DFT results

- tetragonal Al2 B1 Fe2 La1 [P4/mmm]: r²SCAN formation energy -0.3 eV per atom